{"compound": "KNa2AlO3", "space_group": "Pnma", "method": "r²SCAN", "number of 3p electrons per potassium atom in filled states": 5.9, "centroid of the occupied K 3p PDOS (E_VBM = 0) [eV]": -12.48, "number of 3p electrons per aluminum atom in filled states": 0.8, "centroid of the occupied Al 3p PDOS (E_VBM = 0) [eV]": -2.45, "number of 2p electrons per oxygen atom in filled states": 5.3, "centroid of the occupied O 2p PDOS (E_VBM = 0) [eV]": -1.35}
{"compound": "La2Mo2O9", "space_group": "P1", "method": "r²SCAN", "number of 2p electrons per oxygen atom in filled states": 4.7, "centroid of the occupied O 2p PDOS (E_VBM = 0) [eV]": -2.14}
{"compound": "La2FeSi3", "space_group": "Fmmm", "method": "r²SCAN", "number of 3p electrons per silicon atom in filled states": 3.0, "occupied Si 3p band centre relative to EF [eV]": -2.86}
{"compound": "NaAcTi2O6", "space_group": "Imm2", "method": "r²SCAN", "number of 2p electrons per oxygen atom in filled states": 4.9, "centroid of the occupied O 2p PDOS (E_VBM = 0) [eV]": -2.22}
{"compound": "PdAu3Bi4", "space_group": "Pmm2", "method": "r²SCAN", "number of 6p electrons per bismuth atom in filled states": 3.2, "occupied Bi 6p band centre relative to EF [eV]": -3.31}
{"compound": "KFeO2", "space_group": "Pbca", "method": "r2SCAN+U", "number of 3p electrons per potassium atom in filled states": 6.0, "centroid of the occupied K 3p PDOS (E_VBM = 0) [eV]": -12.42, "number of 3d electrons per iron atom in filled states": 5.8, "centroid of the occupied Fe 3d PDOS (E_VBM = 0) [eV]": -4.51, "number of 2p electrons per oxygen atom in filled states": 5.2, "centroid of the occupied O 2p PDOS (E_VBM = 0) [eV]": -1.99}
{"compound": "GaOF", "space_group": "Fddd", "method": "r²SCAN", "number of 4s electrons per gallium atom in filled states": 0.5, "centroid of the occupied Ga 4s PDOS (E_VBM = 0) [eV]": -6.00, "number of 4p electrons per gallium atom in filled states": 0.7, "centroid of the occupied Ga 4p PDOS (E_VBM = 0) [eV]": -4.05, "number of 2p electrons per oxygen atom in filled states": 4.9, "centroid of the occupied O 2p PDOS (E_VBM = 0) [eV]": -2.51}
{"compound": "Bi4MgS7", "space_group": "Cm", "method": "r2SCAN+rVV10", "number of 6s electrons per bismuth atom in filled states": 1.9, "centroid of the occupied Bi 6s PDOS (E_VBM = 0) [eV]": -10.09, "number of 6p electrons per bismuth atom in filled states": 2.2, "number of 3p electrons per sulfur atom in filled states": 4.8, "centroid of the occupied S 3p PDOS (E_VBM = 0) [eV]": -2.37}
{"compound": "Cs2Mg2Te3", "space_group": "C2/m", "method": "r2SCAN+rVV10", "number of 5p electrons per cesium atom in filled states": 6.0, "centroid of the occupied Cs 5p PDOS (E_VBM = 0) [eV]": -8.70, "number of 5s electrons per tellurium atom in filled states": 1.8, "centroid of the occupied Te 5s PDOS (E_VBM = 0) [eV]": -10.33, "number of 5p electrons per tellurium atom in filled states": 5.3, "centroid of the occupied Te 5p PDOS (E_VBM = 0) [eV]": -1.69}
{"compound": "C7H14Br2O3", "space_group": "Pmn2_1", "method": "r2SCAN+rVV10", "number of 2p electrons per carbon atom in filled states": 2.8, "centroid of the occupied C 2p PDOS (E_VBM = 0) [eV]": -4.46, "number of 1s electrons per hydrogen atom in filled states": 0.7, "centroid of the occupied H 1s PDOS (E_VBM = 0) [eV]": -4.57, "number of 2p electrons per oxygen atom in filled states": 4.5, "centroid of the occupied O 2p PDOS (E_VBM = 0) [eV]": -3.12}
{"compound": "Mg6Pb2Ge", "space_group": "Immm", "method": "r²SCAN", "number of 4p electrons per germanium atom in filled states": 4.6, "centroid of the occupied Ge 4p PDOS (E_VBM = 0) [eV]": -2.72}
{"compound": "Ni5(PO4)4", "space_group": "P-1", "method": "r2SCAN+U", "number of 3d electrons per nickel atom in filled states": 8.1, "centroid of the occupied Ni 3d PDOS (E_VBM = 0) [eV]": -2.85, "number of 3p electrons per phosphorus atom in filled states": 1.0, "centroid of the occupied P 3p PDOS (E_VBM = 0) [eV]": -5.40, "number of 2p electrons per oxygen atom in filled states": 5.1, "centroid of the occupied O 2p PDOS (E_VBM = 0) [eV]": -3.35}
{"compound": "Ca7MgZn2", "space_group": "I4/mmm", "method": "r²SCAN", "number of 3d electrons per zinc atom in filled states": 10, "occupied Zn 3d band centre relative to EF [eV]": -7.07}
{"compound": "Ba3Pb2ThO9", "space_group": "P-3m1", "method": "r²SCAN", "number of 5p electrons per barium atom in filled states": 5.9, "centroid of the occupied Ba 5p PDOS (E_VBM = 0) [eV]": -11.44, "number of 6s electrons per lead atom in filled states": 0.9, "centroid of the occupied Pb 6s PDOS (E_VBM = 0) [eV]": -6.89, "number of 6p electrons per lead atom in filled states": 0.9, "centroid of the occupied Pb 6p PDOS (E_VBM = 0) [eV]": -3.33}
{"compound": "Y2Co3Ge4", "space_group": "Cmce", "method": "r²SCAN", "number of 4d electrons per yttrium atom in filled states": 2.3, "occupied Y 4d band centre relative to EF [eV]": -2.91, "number of 3d electrons per cobalt atom in filled states": 7.9, "occupied Co 3d band centre relative to EF [eV]": -1.86, "number of 4s electrons per germanium atom in filled states": 1.4, "occupied Ge 4s band centre relative to EF [eV]": -8.97}
{"compound": "BaPtTaO6", "space_group": "P312", "method": "r²SCAN", "number of 2p electrons per oxygen atom in filled states": 4.9, "occupied O 2p band centre relative to EF [eV]": -3.02}
{"compound": "PbTe5O11", "space_group": "C2/c", "method": "r²SCAN", "number of 6s electrons per lead atom in filled states": 1.9, "centroid of the occupied Pb 6s PDOS (E_VBM = 0) [eV]": -5.35, "number of 6p electrons per lead atom in filled states": 0.9, "centroid of the occupied Pb 6p PDOS (E_VBM = 0) [eV]": -3.09, "number of 5s electrons per tellurium atom in filled states": 1.4, "centroid of the occupied Te 5s PDOS (E_VBM = 0) [eV]": -8.31}
{"compound": "Zr2TiIr2In3", "space_group": "Amm2", "method": "r²SCAN", "number of 5s electrons per indium atom in filled states": 1.1, "occupied In 5s band centre relative to EF [eV]": -6.31, "number of 5p electrons per indium atom in filled states": 2.3, "occupied In 5p band centre relative to EF [eV]": -3.25}
{"compound": "LuNiAl2", "space_group": "Cmcm", "method": "r²SCAN", "number of 3p electrons per aluminum atom in filled states": 2.3, "occupied Al 3p band centre relative to EF [eV]": -3.05}
{"compound": "CaLaAgZn", "space_group": "F-43m", "method": "r²SCAN", "number of 3d electrons per zinc atom in filled states": 10, "occupied Zn 3d band centre relative to EF [eV]": -7.16}
{"compound": "KBaUS4", "space_group": "I4mm", "method": "r2SCAN+rVV10", "number of 3p electrons per potassium atom in filled states": 6.0, "centroid of the occupied K 3p PDOS (E_VBM = 0) [eV]": -13.21, "number of 5p electrons per barium atom in filled states": 6.0, "centroid of the occupied Ba 5p PDOS (E_VBM = 0) [eV]": -12.80, "number of 6d electrons per uranium atom in filled states": 2.8, "number of 5f electrons per uranium atom in filled states": 2.9}
{"compound": "C9H11Br2NO5", "space_group": "P-1", "method": "r2SCAN+rVV10", "number of 2p electrons per carbon atom in filled states": 2.6, "centroid of the occupied C 2p PDOS (E_VBM = 0) [eV]": -4.63, "number of 1s electrons per hydrogen atom in filled states": 0.7, "centroid of the occupied H 1s PDOS (E_VBM = 0) [eV]": -4.98, "number of 2p electrons per oxygen atom in filled states": 4.4, "centroid of the occupied O 2p PDOS (E_VBM = 0) [eV]": -3.44}
{"compound": "C6H16Cl2CuN8O2S2", "space_group": "P2_1/c", "method": "r2SCAN+rVV10", "number of 3p electrons per chlorine atom in filled states": 5.7, "centroid of the occupied Cl 3p PDOS (E_VBM = 0) [eV]": -1.33}
{"compound": "Ho9CSb5O4", "space_group": "P4/n", "method": "r²SCAN", "number of 5d electrons per holmium atom in filled states": 1.7, "occupied Ho 5d band centre relative to EF [eV]": -3.45, "number of 2p electrons per carbon atom in filled states": 3.3, "occupied C 2p band centre relative to EF [eV]": -1.59, "number of 5s electrons per antimony atom in filled states": 1.5, "occupied Sb 5s band centre relative to EF [eV]": -9.22}
{"compound": "Y6Pd2Ga", "space_group": "Immm", "method": "r²SCAN", "number of 4p electrons per gallium atom in filled states": 2.6, "occupied Ga 4p band centre relative to EF [eV]": -1.76}
{"compound": "Re3Te8Cl3", "space_group": "P21212", "method": "r2SCAN+rVV10", "number of 5d electrons per rhenium atom in filled states": 6.0, "centroid of the occupied Re 5d PDOS (E_VBM = 0) [eV]": -2.85, "number of 5s electrons per tellurium atom in filled states": 1.9, "centroid of the occupied Te 5s PDOS (E_VBM = 0) [eV]": -11.10, "number of 5p electrons per tellurium atom in filled states": 3.9, "centroid of the occupied Te 5p PDOS (E_VBM = 0) [eV]": -2.99}
{"compound": "Sc6FeRh5", "space_group": "Immm", "method": "r²SCAN", "number of 3d electrons per scandium atom in filled states": 1.8, "occupied Sc 3d band centre relative to EF [eV]": -2.30, "number of 3d electrons per iron atom in filled states": 7.0, "occupied Fe 3d band centre relative to EF [eV]": -1.06, "number of 4d electrons per rhodium atom in filled states": 8.4, "occupied Rh 4d band centre relative to EF [eV]": -2.78}
{"compound": "Ti2Zn3Ga3", "space_group": "Pmmm", "method": "r²SCAN", "number of 4p electrons per gallium atom in filled states": 2.7, "occupied Ga 4p band centre relative to EF [eV]": -3.79}
{"compound": "NaCeCu2F8", "space_group": "I422", "method": "r2SCAN+U", "number of 2p electrons per fluorine atom in filled states": 5.6, "centroid of the occupied F 2p PDOS (E_VBM = 0) [eV]": -5.43}
{"compound": "Tl2(C2H2O4)(C2O4)", "space_group": "P2_1/c", "method": "r2SCAN+rVV10", "number of 2p electrons per carbon atom in filled states": 1.9, "centroid of the occupied C 2p PDOS (E_VBM = 0) [eV]": -6.87, "number of 2p electrons per oxygen atom in filled states": 4.7, "centroid of the occupied O 2p PDOS (E_VBM = 0) [eV]": -3.80}
{"compound": "Mn3Sb5O9I3", "space_group": "P-1", "method": "r2SCAN+U+rVV10", "number of 3d electrons per manganese atom in filled states": 5.2, "centroid of the occupied Mn 3d PDOS (E_VBM = 0) [eV]": -2.80, "number of 5s electrons per antimony atom in filled states": 1.6, "centroid of the occupied Sb 5s PDOS (E_VBM = 0) [eV]": -6.82, "number of 5p electrons per antimony atom in filled states": 1.6, "centroid of the occupied Sb 5p PDOS (E_VBM = 0) [eV]": -4.09}
{"compound": "TlSbO4", "space_group": "Cmmm", "method": "r²SCAN", "number of 6s electrons per thallium atom in filled states": 0.7, "centroid of the occupied Tl 6s PDOS (E_VBM = 0) [eV]": -5.38, "number of 6p electrons per thallium atom in filled states": 0.7, "centroid of the occupied Tl 6p PDOS (E_VBM = 0) [eV]": -3.22, "number of 5s electrons per antimony atom in filled states": 0.7, "centroid of the occupied Sb 5s PDOS (E_VBM = 0) [eV]": -8.06}